| crystal | symmetry | theory | result | measured |
|---|---|---|---|---|
| Sb3 Se6 Y1 | P21/m, no. 11 | diffusion Monte Carlo on cohesion (with LDA's fixed nodes, against r²SCAN+rVV10) | cohesive energy correction ΔE_coh from diffusion quantum Monte Carlo -0.14 eV/atom | - |
| Ca1 Sb4 Te7 | P-3m1, no. 164 | DFT-HSE06 | computed E_gap 0.61 eV | - |
| Fe23O25 | P-1 | r²SCAN+U | G-modulus 68 GPa; Young's modulus (Y) 179 GPa | Fe0.92O (alloy, rock salt, Fm-3m): shear modulus = 46.1 GPa (298 K, Hill average of single-crystal constants, resonance) |
| manganese metagermanate ilmenite | - | DFT-HSE06 | computed E_gap 3.63 eV | - |